{"compound": "Na4Sn3O8", "space_group": "P4132", "method": "r2SCAN", "static dielectric constant": 8}
{"compound": "Bi2SbSe3", "space_group": "P-3m1", "method": "r²SCAN+rVV10", "magnetic moment [μB per atom]": 0.0}
{"compound": "zinc-blende beryllia", "experiment": "BeO (P63mc): density 3.008 g/cm³ (298 K), cohesive energy 1175 kJ/mol (atomization energy of the solid, per formula unit)", "method": "r2SCAN", "density [g/cm³]": 3.04, "energy above competing phases [meV/atom]": 7, "cohesive energy [eV/atom]": 6.29}
{"compound": "SnPbTlTe3", "space_group": "P3m1", "method": "PBEsol", "logarithmic mean energy of the phonons that couple [meV]": 6.3, "London penetration depth without defects [nm]": 74, "coherence length without defects [nm]": 91, "spread of the superconducting gap over the Fermi surface [%]": 36, "product of λ and the phonons' mean square energy [meV²]": 62}
{"compound": "β-lanthanum scandium borate", "method": "HSE06", "calculated band gap [eV]": 6.4}
{"compound": "BaMg2V2O8", "space_group": "I41/acd", "method": "Boltzmann equation in r²SCAN", "share of the lattice thermal conductivity that is tunnelling between modes at 300 K by the Boltzmann equation in r2SCAN [%]": 25, "mean width of the phonons, as a share of their frequency, in r2SCAN at 300 K [%]": 1.8}
{"compound": "Cu3RhYb2", "space_group": "R-3m", "method": "PBEsol, quasi-harmonic to first order", "mean linear thermal expansion at 300 K by PBEsol [10⁻⁶/K]": 14.1, "mean linear thermal expansion from 300 to 1000 K by PBEsol [10⁻⁶/K]": 14.9, "mean Grüneisen parameter at 300 K by PBEsol": 1.76}
{"compound": "Ta2Be2Ge", "space_group": "P4/mbm", "system": "no spin", "method": "r2SCAN", "volume [Å³ per atom]": 13}